Calculated properties

Mo2Zn3O9 (space group P21/m), Re-on-Zn substitution (Re_Zn) (site 3 of 3), 1 in 6 by PBE0 -> computed widest DOS gap near the Fermi level EF 2.488 eV, computed occupied-unoccupied gap 2.077 eV, total spin moment ms of the cell 1 μB, largest atomic spin magnetic moment 0.605 μB
Pb3BiRu2 (space group C2/m) by r²SCAN -> density ρ 11.19 g/cc, nearest-neighbor distance averaged over all atoms 2.689 Å, lattice parameter a 13.32 Å, b 6.764 Å, lattice parameter c 9.503 Å, interaxial angle β in the conventional cell 134.3 degrees
Pd5Pt(010) surface (space group C2/m), 8.2 Å film by HSE06 -> electron work function 4.8 eV
Hf2NbAg (space group P4/mmm) by HSE06 -> D(E) averaged from about 0.4 eV below to about 0.4 eV above EF 0.820 states/eV per atom
RuLaCa2Sr (space group P4/mmm), neutral vacancy on the La sublattice (V_La), 30-atom cell by vdW-DF-cx -> D(E) averaged from about 0.4 eV below to about 0.4 eV above EF 0.830 states/eV per atom
PtMo5Nb6(001) surface (space group Immm), 20.3 Å film by HSE06 -> D(E) averaged from about 0.2 eV below to about 0.2 eV above EF 0.497 states/eV per atom
Ru6Nb2B(111) surface (space group Fm-3m), 9.1 Å film by HSE12 -> computed E_gap 0.0 eV
Ga2Al3NP4 (space group Imm2) by PBEsol -> computed E_gap 0.7 eV
MgV2O5 (space group Cmcm) by PBEsol -> cell volume per atom 13 A^3/atom
InSb2Se(010) surface (space group P-1), 13.9 Å film by PBEsol (remark: doubtful: the cells may differ in a second way, such as a distortion that only some of them made, so their differences needn't come from the stated change) -> EA 4.1 eV
Co3Zn (space group R-3m), (11-20) surface, 6.3 Å film by r²SCAN -> electron work function 4.3 eV
BiKSSe(11-20) surface (space group R3m), 8.3 Å film by r2SCAN+rVV10 -> ionisation energy 4.6 eV
Al2Sc(11-20) surface (space group P6/mmm), 8.9 Å film by WC -> D(E) averaged from about 0.2 eV below to about 0.2 eV above EF 0.596 states/eV per atom
FeUSi (space group Pnma) by r²SCAN -> D(E) averaged from about 0.4 eV below to about 0.4 eV above EF 1.433 states/eV per atom
MgLaCuGa2 (space group I-4m2), (100) surface, 6.4 Å film by r²SCAN -> electron work function 3.5 eV
Nb2FeS6 (space group C2/m), two-dimensional (2D) nanosheet, 2 layers by rVV10 -> electron work function 5.8 eV